[ωB97X-D3(BJ)] transition state for gas-phase oxidative addition of CH4 to Mo(CO)5 to give MoH(CH3)(CO)5, reaction path with spin multiplicity 1: magnitude of the imaginary frequency = 550 cm-1, C-H distance (additional bond between the two reactants) = 1.91 Å, C-H Mayer bond order (additional bond between the two reactants) = 0.13, total Hirshfeld charge on the first reactant's atoms = 0.13 e
[ωB97X-D3(BJ)] activated complex in the gas-phase reaction between CH3CH2SH and cyclic CH2SiH2CH2SiH2 yielding CH3CH2SSiH2CH2SiH2CH3, singlet path; second reactant: a molecular model of a carbosilane ring of two Si; surface modeled: a low-k organosilicate: magnitude of the imaginary frequency = 965 cm-1, H-Si distance (additional bond between the two reactants) = 1.82 Å, H-Si Mayer bond order (additional bond between the two reactants) = 0.19, total Hirshfeld charge on the first reactant's atoms = -0.12 e
[ωB97X-D3(BJ)] transition state of the gas-phase reaction Ru(C2H5)Cp(CO)2 + Si(NH2)4 → Ru(NHSi(NH2)3)Cp(CO)2 + C2H6, singlet path; second reactant: a molecular model of an amino group; surface modeled: silicon nitride (remark: another of the model's groups binds in the highest saddle, which may lie too low): magnitude of the imaginary frequency = 1511 cm-1, Ru-N distance (additional bond between the two reactants) = 2.18 Å, Ru-N Mayer bond order (additional bond between the two reactants) = 0.42, Ru-H distance (additional bond between the two reactants) = 1.85 Å, Ru-H Mayer bond order (additional bond between the two reactants) = 0.19, total Hirshfeld charge on the first reactant's atoms = -0.05 e
[ωB97X-D3(BJ)] HfCl4 + SiF(OSiH3)3 → HfCl3F + SiCl(OSiH3)3 transition state (gas phase), singlet path; second reactant: a molecular model of a fluoride; surface modeled: silica (remark: another of the model's groups binds in the highest saddle, which may lie too low): magnitude of the imaginary frequency = 94 cm-1, Hf-O distance (additional bond between the two reactants) = 2.28 Å, Hf-O Mayer bond order (additional bond between the two reactants) = 0.33, total Hirshfeld charge on the first reactant's atoms = -0.04 e
[ωB97X-D3(BJ)] gas-phase ligand-exchange TS for NbBr5 + Al(C2H5)3 → Nb(C2H5)Br4 + Al(C2H5)2Br, singlet pathway, elementary step 2 of 2: magnitude of the imaginary frequency = 55 cm-1, total Hirshfeld charge on the first reactant's atoms = -0.04 e
[ωB97X-D3(BJ)] transition state for gas-phase oxidative addition of SiH2Cl2 to Ir(CH2CHCH2)(CO)2 to give IrH(CH2CHCH2)(SiHCl2)(CO)2, reaction path with spin multiplicity 1: magnitude of the imaginary frequency = 78 cm-1, total Hirshfeld charge on the first reactant's atoms = 0.05 e
[ωB97X-D3(BJ)] gas-phase ligand-exchange TS for WF6 + SiCl4 → WClF5 + SiCl3F, reaction path with spin multiplicity 1: magnitude of the imaginary frequency = 76 cm-1, total Hirshfeld charge on the first reactant's atoms = 0.02 e
[ωB97X-D3(BJ)] gas-phase protonolysis TS for Ti(CH3)Cl3 + HCl → TiCl4 + CH4, reaction path with spin multiplicity 1: magnitude of the imaginary frequency = 611 cm-1, total Hirshfeld charge on the first reactant's atoms = -0.03 e
[ωB97X-D3(BJ)] transition state of the gas-phase protolysis MoO2Cl2 + HN(CH3)2 → MoO2(N(CH3)2)Cl + HCl, reaction path with spin multiplicity 1: magnitude of the imaginary frequency = 549 cm-1, total Hirshfeld charge on the first reactant's atoms = -0.17 e
[ωB97X-D3(BJ)] transition state of the gas-phase reaction Ru(tmm)(CO)2 + Si(NH2)(OSiH3)3 → RuH(NHSi(OSiH3)3)(tmm)(CO)2, triplet path; second reactant: a molecular model of an amino group on oxide; surface modeled: silicon oxynitride; tmm: trimethylenemethane: magnitude of the imaginary frequency = 1118 cm-1, total Hirshfeld charge on the first reactant's atoms = 0.11 e, net spin population on the first reactant's atoms = 1.50
[ωB97X-D3(BJ)] transition state of the gas-phase protolysis MoH2Cp2 + CH3OH → MoH2(CH3O)Cp + CpH, reaction path with spin multiplicity 1: magnitude of the imaginary frequency = 1271 cm-1, total Hirshfeld charge on the first reactant's atoms = 0.09 e
[ωB97X-D3(BJ)] transition state of the gas-phase ligand exchange MoCl4 + SiH3N(CH3)2 → Mo(N(CH3)2)Cl3 + SiH3Cl, reaction in the triplet state: magnitude of the imaginary frequency = 92 cm-1, total Hirshfeld charge on the first reactant's atoms = -0.06 e, net spin population on the first reactant's atoms = 1.95